At the r²SCAN+rVV10 shifted to the HSE06 gap level, Mo3Te2Se7Br10 (space group P-1) shows a zero-frequency electronic refractive index of 2.52, a high-frequency dielectric constant of 6.33, a refractive index at 589 nm of 2.77, a Δn (long-wavelength limit) of 0.088, a birefringence at a wavelength of 589 nm of 0.141 and an energy at which direct absorption first reaches 1 per micrometre of 2.48 eV.

According to r²SCAN+rVV10 shifted to the HSE06 gap, ordered Mg0.4Cd0.6Se (space group I-4m2) has a zero-frequency electronic refractive index of 2.31, a high-frequency dielectric constant of 5.33, a refractive index at 589 nm of 2.50, a Δn (long-wavelength limit) of 0.002, a birefringence at a wavelength of 589 nm of 0.020 and an energy at which direct absorption first reaches 1 per micrometre of 2.29 eV.

At the r²SCAN+rVV10 shifted to the HSE06 gap level, C12H6N2O4Pb (space group Pmn2_1) shows a zero-frequency electronic refractive index of 1.97, a high-frequency dielectric constant of 3.87, a refractive index at 589 nm of 2.06, a Δn (long-wavelength limit) of 0.498, a birefringence at a wavelength of 589 nm of 0.617 and an Abbe value of 14.

According to r²SCAN+rVV10 shifted to the HSE06 gap, K4OSe (space group P21/c) has a zero-frequency electronic refractive index of 1.78, a high-frequency dielectric constant of 3.18, a refractive index at 589 nm of 1.87, a Δn (long-wavelength limit) of 0.032, a birefringence at a wavelength of 589 nm of 0.044 and an energy at which direct absorption first reaches 1 per micrometre of 2.65 eV.

According to r²SCAN shifted to the HSE06 gap, Li6BrCl5 (space group C2/m) has a zero-frequency electronic refractive index of 1.73, a high-frequency dielectric constant of 3.00, a refractive index at 589 nm of 1.75, a Δn (long-wavelength limit) of 0.000, a birefringence at a wavelength of 589 nm of 0.000 and an Abbe value of 49.

At the r²SCAN shifted to the HSE06 gap level, BeNa2SiS4 (space group I-4) shows a zero-frequency electronic refractive index of 2.07, a high-frequency dielectric constant of 4.27, a refractive index at 589 nm of 2.13, a Δn (long-wavelength limit) of 0.042, a birefringence at a wavelength of 589 nm of 0.044 and an Abbe value of 25.

According to r²SCAN+rVV10 shifted to the HSE06 gap, C11H11ClN2O (space group P21) has a zero-frequency electronic refractive index of 1.83, a high-frequency dielectric constant of 3.34, a refractive index at 589 nm of 1.90, a Δn (long-wavelength limit) of 0.490, a birefringence at a wavelength of 589 nm of 0.610 and an Abbe value of 13.

According to r²SCAN+U shifted to the HSE06 gap, Mn2Ca3Si4O14 (space group C2/c) has a zero-frequency electronic refractive index of 1.75, a high-frequency dielectric constant of 3.06, a refractive index at 589 nm of 1.78, a Δn (long-wavelength limit) of 0.065, a birefringence at a wavelength of 589 nm of 0.075 and an Abbe value of 39.

At the r²SCAN+U shifted to the HSE06 gap level, LiMn(PO4)(OH) (space group P-1) shows a zero-frequency electronic refractive index of 1.81, a high-frequency dielectric constant of 3.26, a refractive index at 589 nm of 1.86, a Δn (long-wavelength limit) of 0.213, a birefringence at a wavelength of 589 nm of 0.258 and an energy at which direct absorption first reaches 1 per micrometre of 3.15 eV.

At the r²SCAN+U shifted to the HSE06 gap level, Ce2RbCl6 (space group C2/c) shows a zero-frequency electronic refractive index of 1.96, a high-frequency dielectric constant of 3.82, a refractive index at 589 nm of 1.67, a Δn (long-wavelength limit) of 0.698, a birefringence at a wavelength of 589 nm of 0.032 and an energy at which direct absorption first reaches 1 per micrometre of 1.14 eV.

At the r²SCAN shifted to the HSE06 gap level, Al2BiS4 (space group P4/nnc) shows a zero-frequency electronic refractive index of 2.46, a high-frequency dielectric constant of 6.06, a refractive index at 589 nm of 2.64, a Δn (long-wavelength limit) of 0.084, a birefringence at a wavelength of 589 nm of 0.083 and an Abbe value of 11.

According to r²SCAN+rVV10 shifted to the HSE06 gap, C6H6N4O2 (space group P-1) has a zero-frequency electronic refractive index of 1.78, a high-frequency dielectric constant of 3.18, a refractive index at 589 nm of 1.83, a Δn (long-wavelength limit) of 0.341, a birefringence at a wavelength of 589 nm of 0.372 and an Abbe value of 25.

At the r²SCAN+rVV10 shifted to the HSE06 gap level, ErO2H2Cl (space group P2_1/m) shows a zero-frequency electronic refractive index of 1.80, a high-frequency dielectric constant of 3.26, a refractive index at 589 nm of 1.83, a Δn (long-wavelength limit) of 0.066, a birefringence at a wavelength of 589 nm of 0.069 and an Abbe value of 56.

According to r²SCAN shifted to the HSE06 gap, VAmO4 (space group Fddd) has a zero-frequency electronic refractive index of 2.07, a high-frequency dielectric constant of 4.28, a refractive index at 589 nm of 2.13, a Δn (long-wavelength limit) of 0.147, a birefringence at a wavelength of 589 nm of 0.158 and an Abbe value of 21.

At the r²SCAN+U shifted to the HSE06 gap level, CrTi3Sn2P6O24 (space group R3) shows a zero-frequency electronic refractive index of 1.96, a high-frequency dielectric constant of 3.86, a refractive index at 589 nm of 1.86, a Δn (long-wavelength limit) of 0.305, a birefringence at a wavelength of 589 nm of 0.119 and an energy at which direct absorption first reaches 1 per micrometre of 1.24 eV.

At the r²SCAN+U shifted to the HSE06 gap level, Co2La2O7 (space group I-4) shows a zero-frequency electronic refractive index of 3.16, a high-frequency dielectric constant of 10.0, a refractive index at 589 nm of 3.11, a Δn (long-wavelength limit) of 0.190, a birefringence at a wavelength of 589 nm of 0.243 and an energy at which direct absorption first reaches 1 per micrometre of 0.81 eV.